Computed values

compound & space group & case & theory & result \\
\hline
hexagonal hafnium & P6_3/mmc & Si_i diffusion & DFT-r2SCAN & magnetic moment of Si (in the lowest state) 0 μB; relaxation volume (in the lowest state) 23.2 Å³; shortest Si-Hf distance (in the lowest state) 2.49 Å \\
Ta2AlC & P63/mmc & Si on C's site & DFT-r2SCAN & magnetic moment of Si 0 μB; relaxation volume 13.6 Å³; shortest Si-Ta distance 2.34 Å \\